r²SCAN-D4//PBE0-D3(BJ) predicts that the gas-phase reaction SiH3N(C(CH3)(NCH(CH3)2))(CH(CH3)2) → HiPr-amd + SiH2 (HiPr-amd: N,N'-diisopropylacetamidine) (remark: not checked against measurements) has a reaction enthalpy at 298 K of 283.4 kJ/mol. r²SCAN-D4//PBE0-D3(BJ) predicts that the gas-phase reaction CH3C(CH2)NCH2 → CH2CCH2 + CH2NH (remark: not checked against measurements) has a reaction enthalpy at 298 K of 147.8 kJ/mol. r²SCAN-D4//ωB97X-D3(BJ) predicts that the gas-phase oxidative addition Pt(CH3)2 + HI → PtH(CH3)2I (remark: the same calculation in ωB97M-V missed its lab check on transition metals' reaction enthalpies) has a reaction enthalpy at 298 K of -139.4 kJ/mol. optB88-vdW//PBE0-D3(BJ) predicts that the gas-phase reaction Mo((CH3)3CN)2(N(CH3)2)2 → MoH((CH3)3CN)2(N(CH3)2) + CH3NCH2 (remark: not checked against measurements) has a reaction enthalpy at 298 K of 149.8 kJ/mol. PBE0-D3(BJ)//ωB97X-D3(BJ) gives the addition WOCl4(g) + NH3(g) → W(NH2)(OH)Cl4(g) (remark: not checked against measurements) a reaction enthalpy at 298 K of 28.0 kJ/mol. CCSD(T)//PBE0-D3(BJ) predicts that the gas-phase reaction Zn(C2H5)I → ZnHI + C2H4 (remark: not checked against measurements) has a reaction enthalpy at 298 K of 114.5 kJ/mol. ωB97M-V//PBE0-D3(BJ) predicts that the gas-phase reaction EtCpH → cyclo[C(CHCH3)CHCHCHCH] + H2 (EtCpH: 1-ethylcyclopentadiene) (remark: not checked against measurements) has a reaction enthalpy at 298 K of 111.7 kJ/mol. ωB97M-V//PBE0-D3(BJ) predicts that the gas-phase reaction SiCl4 → SiCl3 + Cl has a reaction enthalpy at 298 K of 462.3 kJ/mol. PBE0-D3(BJ)//ωB97X-D3(BJ) predicts that the gas-phase ligand exchange BF3 + AlCl3 → BClF2 + AlCl2F (remark: not checked against measurements) has a reaction enthalpy at 298 K of 42.7 kJ/mol. ωB97M-V//PBE0-D3(BJ) gives the gas-phase reaction Bi(OiPr)3 → Bi(OH)(OiPr)2 + propene (remark: not checked against measurements) a reaction enthalpy at 298 K of 63.2 kJ/mol, a Gibbs energy of reaction at 298 K and 1 bar of 2 kJ/mol, a Gibbs energy of reaction at 500 K and 1 bar of -41 kJ/mol and a Gibbs energy of reaction at 700 K and 1 bar of -85 kJ/mol. ωB97M-V//PBE0-D3(BJ) predicts that the gas-phase reaction GeMe4 + HF → GeMe3F + CH4 has a reaction enthalpy at 298 K of -98.3 kJ/mol, a Gibbs energy of reaction at 298 K and 1 bar of -101 kJ/mol, a Gibbs energy of reaction at 500 K and 1 bar of -102 kJ/mol and a Gibbs energy of reaction at 700 K and 1 bar of -102 kJ/mol. ωB97M-V//PBE0-D3(BJ) predicts that the gas-phase reaction Si2H6 + NH3 → SiH2(SiH3)(NH2) + H2 has a reaction enthalpy at 298 K of -26.2 kJ/mol, a Gibbs energy of reaction at 298 K and 1 bar of -25 kJ/mol, a Gibbs energy of reaction at 500 K and 1 bar of -24 kJ/mol and a Gibbs energy of reaction at 700 K and 1 bar of -25 kJ/mol. ωB97M(2)//PBE0-D3(BJ) predicts that the gas-phase reaction Sn(OiPr)2 → Sn(OH)(OiPr) + propene (remark: not checked against measurements) has a reaction enthalpy at 298 K of 62.1 kJ/mol. ωB97M(2)//PBE0-D3(BJ) predicts that the gas-phase reaction Al(N(CH3)2)F2 → Al(CH3NCH2)F + HF (remark: not checked against measurements) has a reaction enthalpy at 298 K of 357.0 kJ/mol. PW6B95-D3(BJ)//ωB97X-D3(BJ) gives the gas-phase insertion HfCl4 + SiCl2 → Hf(SiCl3)Cl3 (remark: the same calculation in ωB97M-V missed its lab check on transition metals' reaction enthalpies; the bond is only partly broken in the product) a reaction enthalpy at 298 K of -42.5 kJ/mol. PBE0-D3(BJ) gives the gas-phase reaction Mo(thd)3 + NH3 → Mo(NH2)(thd)2 + Hthd (thd: 2,2,6,6-tetramethyl-3,5-heptanedionato) (remark: not checked against measurements) a reaction enthalpy at 298 K of 159.5 kJ/mol and a reaction entropy at 298 K and 1 bar of 58 J/(mol K). r²SCAN-D4//PBE0-D3(BJ) predicts that the gas-phase reaction Si(NHiPr)(OMe)3 → SiH(OMe)3 + HN=CMe2 (remark: not checked against measurements) has a reaction enthalpy at 298 K of 154.1 kJ/mol. CCSD(T)//PBE0-D3(BJ) predicts that the gas-phase reaction SiMe3(OEt) + NH3 → SiMe3(NH2) + EtOH (remark: not checked against measurements) has a reaction enthalpy at 298 K of 52.8 kJ/mol. r²SCAN-D4//PBE0-D3(BJ) predicts that the gas-phase reaction Al(N(CH3)2)2(acac) → Al(N(CH3)2)(CH3N)(acac) + CH3 (acac: acetylacetonate) (remark: not checked against measurements) has a reaction enthalpy at 298 K of 327.4 kJ/mol. ωB97M(2)//PBE0-D3(BJ) predicts that the gas-phase reaction B(OEt)3 + H2S → B(OEt)2(SH) + EtOH (remark: not checked against measurements) has a reaction enthalpy at 298 K of 69.4 kJ/mol. ωB97M-V//ωB97X-D3(BJ) gives the gas-phase protolysis Al(N(CH3)2)3 + CH3OH → Al(N(CH3)2)2(CH3O) + HN(CH3)2 a reaction enthalpy at 298 K of -47.8 kJ/mol, a Gibbs energy of reaction at 100 °C and 1 bar of -58.2 kJ/mol, a Gibbs energy of reaction at 200 °C and 1 bar of -60.7 kJ/mol, a Gibbs energy of reaction at 300 °C and 1 bar of -63.1 kJ/mol and a Gibbs energy of reaction at 400 °C and 1 bar of -65.4 kJ/mol. ωB97M-V//PBE0-D3(BJ) gives the gas-phase reaction Hf(NEtMe)4 + NH3 → Hf(NH2)(NEtMe)3 + HNEtMe (remark: not checked against measurements) a reaction enthalpy at 298 K of 3.9 kJ/mol, a Gibbs energy of reaction at 298 K and 1 bar of -11 kJ/mol, a Gibbs energy of reaction at 500 K and 1 bar of -22 kJ/mol and a Gibbs energy of reaction at 700 K and 1 bar of -34 kJ/mol. PW6B95-D3(BJ)//ωB97X-D3(BJ) predicts that the gas-phase reaction WCl5 + Si(NH2)4 → W(NH2)Cl4 + SiCl(NH2)3 (second reactant: a molecular model of an amino group; surface modeled: silicon nitride) (remark: not checked against measurements; strong spin-orbit coupling is left out) has a reaction enthalpy at 298 K of -62.8 kJ/mol. CCSD(T)//ωB97X-D3(BJ) predicts that the gas-phase silylation reaction Ti(CH3)Cl3 + SiH4 → Ti(SiH3)(CH3)Cl2 + HCl (remark: not checked against measurements) has a reaction enthalpy at 298 K of 186.7 kJ/mol.